Q: What does one-shot HSE06 on r2SCAN+rVV10 orbitals and geometries give for a free-standing (111) film of 2 cation layers cut from brookite (Pbca) TiO2 (indexed on a 9.2 × 5.4 × 5.1 Å cell, bare) (remark: not checked against measurements; these methods wrongly put other TiO2 phases below rutile)?
A: The energy relative to the bulk rutile (P42/mnm) phase is 451.0 meV per cation and the energy of the crystal that it was cut from relative to the bulk rutile (P42/mnm) phase is -42.7 meV per cation.